DFT results

r²SCAN predicts that Al2AsIn2N2P in Pmm2, No. 25 (+2% biaxial strain in the (100) plane) has an electronic density of states near the Fermi level (within about 0.2 eV) of 0.116 states/eV per atom, a ΔE vs. the undeformed cell of 7.796 meV atom⁻¹ and a mean in-plane stress (negative in compression) of 3.542 GPa.

MACE-MPA-0 (machine-learned potential) predicts that Ir2LaZn2 in I4/mmm, No. 139 has a Hill shear modulus of 10.89 GPa, a Young's modulus (Voigt–Reuss–Hill average) of 31.63 GPa, an elastic stiffness constant C11 of 145.0 GPa, an elastic stiffness constant C12 of 84.19 GPa, an elastic stiffness constant C13 of 98.83 GPa and an elastic stiffness constant C33 of 134.4 GPa.

PBEsol+D3(BJ) gives AgBa2Cu in R3m, No. 160 an electronic density of states near the Fermi level (within about 0.2 eV) of 0.685 states/eV per atom and a Fermi-surface average of v_F of 3.635 10⁵ m/s.

PBEsol predicts that PbSe3Sn3Te in Amm2, No. 38 has a bulk modulus K of 46 GPa.

r²SCAN gives Rh3Sb in Pm-3m, No. 221 (+1.2% biaxial strain in the (001) plane) (remark: without LO-TO splitting) an ω_max(Γ) of 227 cm-1.

LDA predicts that Hf2NSe in P6_3/mmc, No. 194 has an electronic density of states near the Fermi level (within about 0.2 eV) of 0.402 states/eV per atom.

r²SCAN predicts that LaPtSi in I41md has a minimum optical phonon frequency ω_min at the Γ point (imaginary modes negative) of 68.37 cm-1.

HSE06 predicts that CrFePt2 in I-4m2, No. 119 (remark: without LO-TO splitting) has an ω_max(Γ) of 230 cm-1.

PBEsol gives InGa3NSb3 in P3m1 an electronic density of states near the Fermi level (within about 0.2 eV) of 0.266 states/eV per atom.

r²SCAN gives CaGeIn in P3m1, No. 156 (on the lattice of BaInGe) an electronic density of states near the Fermi level (within about 0.2 eV) of 0.498 states/eV per atom, a Fermi-surface average of v_F of 5.142 10⁵ m/s, a ħω_p (directional average) of 3.576 eV, a Drude plasma frequency for light polarized in the basal plane of 3.378 eV, a Drude ħω_p (c-axis component) of 3.944 eV and a directionally averaged resistivity–mean free path product of 22.17 10⁻¹⁶ Ω m².

PBEsol on HSE06 bands with spin–orbit coupling predicts that PdSeSr2 in R-3m, No. 166 has a one-third of the trace of the electron mobility tensor at 300 K of 267.0 cm²/(V s), an electron mobility perpendicular to the c axis at 300 K of 316.5 cm²/(V s) and a mobility of electrons parallel to the c axis at T = 300 K of 167.8 cm²/(V s).

PET-OMAD-S (machine-learned potential) predicts that Al2As6BGa3 in P3m1, No. 156 (+1.6% biaxial strain in the (0001) plane, other dimensions held) has a minimum optical phonon frequency ω_min at the Γ point (imaginary modes negative) of 39.55 cm-1.

r²SCAN gives Al2Ta in P4/mmm, No. 123 a ρλ figure of merit for c-axis transport of 8.089 10⁻¹⁶ Ω m².

MGGAC predicts that AgSSeY in Cmm2, No. 35 has a hole effective mass (harmonic mean over directions) of 0.631 m0.

r2SCAN+D3(BJ) predicts that ordered In0.25Al0.75Se in P6_3mc, No. 186 (at 3 GPa) (remark: without LO-TO splitting) has an ω_max(Γ) of 477 cm-1.

PBEsol gives GeMgS4Tl2 in I-42m, No. 121 a bulk modulus K of 34 GPa.